P63/mmc Co(0001) on Fm-3m CaF2(111) / r2SCAN+rVV10 (remark: this method failed a lab check: work of separation) / ideal work of separation (W_sep) 0.498 J m⁻²
cubic ZnS(110)/monoclinic Y₂SiO₅(20-1) / r2SCAN+rVV10 / ideal work of separation (W_sep) 0.658 J m⁻² / shortest interatomic distance across the interface 1.94 angstrom / interface dipole barrier 1.09 eV